wurtzite boron nitride (pressurized to 5 GPa) was studied in GFN1-xTB (tight binding), where its electron effective mass m* equals 1.14 mₑ. InAl2P2N in I-4m2 was studied in DFT-PBEsol, where its electron effective mass m* equals 0.08 mₑ. rock-salt barium selenide in Fm-3m, cubic (ε_[110] = -0.5%, uniaxial) was studied in TASK (remark: doubtful), where its electron effective mass m* equals 0.41 mₑ. 3C-SiC in F-43m (+2.4% uniaxial strain along [110], other dimensions held) was studied in DFT-PBEsol (remark: doubtful: differences from other cells or methods may come from unequal k-meshes, smearings or other settings), where its electron effective mass m* equals 0.30 mₑ. In the lab, unstrained SiC (zincblende, F-43m) shows an electron mass of 0.31 m_e. normal spinel magnesium aluminate ((001) in-plane biaxial strain of -3%) was studied in DFT (LDA), where its electron effective mass m* equals 0.38 mₑ. 2H-SnS2 in P-3m1 (-1% biaxial strain in the (0001) plane) was studied in LDA (VWN), where its electron effective mass m* equals 0.36 mₑ. Within DFT (LDA), AlB2N3 in Cmc21 is found to have an electron effective mass m* of 0.46 mₑ. Within DFT-PBEsol, 2H-silver gallium oxide in P63/mmc, hexagonal is found to have an electron effective mass m* of 0.33 mₑ. gallium phosphide ((001) in-plane biaxial strain of -1.2%) was studied in PBE+D3(BJ), where its electron effective mass m* equals 0.31 mₑ. Experiment gives GaP (F-43m) an electron mass of 0.25 m_e (n-type, cyclotron mass, B along [100], pulsed-field cyclotron resonance). CdMg3Te4 in P-43m, cubic was studied in PBE+D3, where its electron effective mass m* equals 0.16 mₑ. cubic perovskite cesium calcium bromide in Pm-3m, cubic was studied in GLLB-SC, where its electron effective mass m* equals 0.37 mₑ. Within GFN1-xTB (tight binding), wurtzite boron arsenide is found to have an electron effective mass m* of 0.51 mₑ. β-cristobalite silica in I-42d, tetragonal (pressurized to 4 GPa) was studied in DFT-PBEsol, where its electron effective mass m* equals 0.51 mₑ. Measurements on SiO2 (amorphous) find an electron mass of 0.5 m_e (film, tunnelling effective mass, thermally grown thin oxide, Fowler-Nordheim tunnelling). Within DFT-PBEsol, Al2GaP3 in I-4m2, tetragonal (uniaxial ε_[001] = +1.6%, ε_⊥ = 0) is found to have an electron effective mass m* of 0.34 mₑ. hexagonal lanthanum oxysulfide (pressurized to 8 GPa) was studied in DFT-PBEsol (remark: doubtful), where its electron effective mass m* equals 0.90 mₑ. Within PBEsol+D3(BJ), InAl2PAs2 in I-4m2 (+1.5% biaxial strain in the (001) plane) is found to have an electron effective mass m* of 0.13 mₑ. magnesium orthosilicate in Fd-3m, cubic was studied in PBE+D3, where its electron effective mass m* equals 0.39 mₑ. HgMgS2 in P-4m2, tetragonal was studied in DFT-r2SCAN, where its electron effective mass m* equals 0.18 mₑ. Within optB88-vdW, rorisite (CaFCl) is found to have an electron effective mass m* of 0.81 mₑ. Within GLLB-SC, hafnon (hafnium silicate) (pressurized to 12 GPa) (remark: doubtful) is found to have an electron effective mass m* of 1.92 mₑ. Within DFT-PBE, cadmium telluride (pressurized to 1.5 GPa) is found to have an electron effective mass m* of 0.06 mₑ. Measurements on CdTe (F-43m) at ambient pressure find an electron mass of 0.096 m_e (298 K, density-of-states). titanium orthosilicate in I-4m2, tetragonal was studied in PBEsol+U (remark: doubtful), where its electron effective mass m* equals 1.21 mₑ. Within PBE+D3(BJ), MoSeTe in R3m, rhombohedral is found to have an electron effective mass m* of 0.49 mₑ. Within DFT-PBE, AlBN2 in P3m1 is found to have an electron effective mass m* of 0.50 mₑ. Within DFT (LDA), potassium bismuth sulfide in R-3m, rhombohedral is found to have an electron effective mass m* of 0.22 mₑ. Within mBJ, Zn2CdSSe2 in I-4m2, tetragonal (in the MgZn2SSe2 lattice) is found to have an electron effective mass m* of 0.21 mₑ. zinc-blende boron phosphide in F-43m, cubic (pressurized to 3 GPa) was studied in GFN1-xTB (tight binding), where its electron effective mass m* equals 0.52 mₑ. Experiment gives BP (zincblende, F-43m) at ambient pressure an electron mass of 0.67 m_e (300 K). SrGaSiH in P3m1 (+1% biaxial strain in the (0001) plane) was studied in DFT-PBEsol (remark: doubtful: the gap is so narrow that the bands may be inverted), where its electron effective mass m* equals 0.28 mₑ. In3GaN4 in R-3m was studied in DFT-PBEsol, where its electron effective mass m* equals 0.08 mₑ. rock-salt barium sulfide in Fm-3m, cubic ((001) in-plane biaxial strain of -1%) was studied in DFT-PBEsol (remark: doubtful), where its electron effective mass m* equals 0.42 mₑ. Within DFT-PBE, antifluorite sodium telluride is found to have an electron effective mass m* of 0.22 mₑ. Within DFT-PBE, InNaSe2 in R-3m, rhombohedral is found to have an electron effective mass m* of 0.11 mₑ.